Calculated properties

Calculations on 119Sn Mössbauer spectroscopy of La2 O1 Sc2 Sn2 (#139) with DFT-r2SCAN yield a tin isomer shift referenced to SnO2 or CaSnO3 of 1.80 mm/s, a quadrupole splitting (QS) at the Sn site of -0.07 mm/s, an EFG Vzz (Sn) of 0.78 ×10²¹ V/m² and a (Vxx − Vyy)/Vzz at the Sn site of 0.00.

With DFT-HSE06, we obtain for Tl3CaNi2F9 (P-3m1) a theoretical E_gap of 5.1 eV.

Calculations on F6 K1 Rb1 (#12) with DFT-r2SCAN yield a b-axis hole mass mh,b of 0.096 mₑ.

Calculations on LaMg2In3 (P63/mmc) with DFT-r2SCAN yield a (ρλ)_max (worst transport axis) of 21.2 ×10⁻¹⁶ Ω m².

With r²SCAN+rVV10, we obtain for Ac2 Rb2 Se6 U1 (#12) a U 5f electron count per atom (filled states) of 2.9, a U 5f-band center vs. VBM (occupied states) of -0.57 eV, a Se 4p electron count per atom (filled states) of 4.7 and a Se 4p-band center vs. VBM (occupied states) of -1.98 eV.

With DFT-r2SCAN, we obtain for Ag2 Mg1 Sn1 (#123) a spectral position of the reflectivity minimum of 700 nm and a reflectance R(λ_dip) of 61 %.

Calculations on Tl3RhF7 (P1) with r²SCAN+rVV10 shifted to the HSE06 gap yield a refractive index in the long-wavelength limit of 2.50, a high-frequency relative permittivity of 6.27, a n(589 nm) of 1.67, a zero-frequency electronic birefringence Δn(0) of 0.486, a Δn(589 nm) of 0.526 and an absorption threshold for vertical transitions at α = 1 μm⁻¹ of 0.85 eV.

Calculations on Au4 La1 Pd2 (#139) with DFT-r2SCAN yield a N(EF) of 0.36 per eV per atom.

With DFT-r2SCAN, we obtain for Ba1 Mg2 O7 Ru2 (#139) a shortest Ru–O distance of 1.94 Å, a shortest Mg–O distance of 2.04 Å and a shortest Ba–O distance of 2.86 Å.

With DFT-r2SCAN, we obtain for Al1 La5 Mg2 (#139) a La 5d electron count per atom (filled states) of 2.5, a barycentre of the filled part of the La 5d band referenced to the Fermi energy of -1.07 eV, a La 4f electron count per atom (filled states) of 0.1, a barycentre of the filled part of the La 4f band referenced to the Fermi energy of -0.65 eV, an Al 3p electron count per atom (filled states) of 2.2 and a barycentre of the filled part of the Al 3p band referenced to the Fermi energy of -1.23 eV.

Calculations on Al3 W1 Zr2 (#166) with DFT-r2SCAN yield an absorption cross section per unit volume of a small sphere in water from 400 to 700 nm of 14 μm²/μm³ and an absorption cross section per unit volume of a small sphere in water from 700 to 1350 nm of 5.4 μm²/μm³.

Calculations on B1 La1 S3 (#11) with DFT-r2SCAN yield a b-axis hole mass mh,b of 0.43 mₑ, a mh at 3° to [100] of 0.50 mₑ and a hole effective mass at 3° from the normal to the ab plane of 2.6 mₑ.